Computed values

crystal	symmetry	case	method	remark	ionization potential [eV]
MnTeMoO6	-	sheet	HISS	-	8.52
AuLaSrSTe₂	Cmcm	(010) surface, 21.6 Å thick film	TM	-	3.71
stannite HgCu₂GeTe₄	I-42m	(100) surface, 6.1 Å thick film	HSE	-	5.36
SnSi₃	Imm2	(010) surface, 19.8-Å-thick slab passivated with hydrogen	HSE	-	4.57
RaGaAs	P3m1	(11-20) surface, 10.9 Å film	r²SCAN	-	3.05
Sb₆S₃Se₂Te₄	Cm	2D sheet, 1L	HSE06+D3	doubtful	5.34
platinum(IV) sulfide (PtS₂)	-	Fe_{Pt} center in a sheet, dopant: Fe, 8.33%	HSE	doubtful	6.92
MnCaCl₆	C2	2D sheet, 2 ML	LDA	-	7.88
CdKRbO₂	I4mm	(110) surface, 11.3 Å thick film	HSE	-	4.80
Al₂Ga₂InP₅	I-4m2	(100) surface, 5.9 Å thick film	r2SCAN+D3(BJ)	-	5.46
HgCa₂I₄	R-3m	2D sheet, 2 ML	HISS+SOC	-	6.56
MgCaP₂Se₆	R3	2D sheet, 2 ML	r2SCAN+rVV10	-	6.50
RhTeBr	P3m1	2D sheet, 3 ML	HISS	doubtful	5.12
AlB₂N₂P	I-4m2	(100) surface, 7.4 Å thick film	HISS	-	5.10
InCaCsBr₆	P312	(11-20) surface, 10.8 Å thick film	r²SCAN	-	6.86
lead(II) selenide (PbSe)	P6₃/mmc	(10-10) surface, 10.9 Å thick film	HSE	-	4.84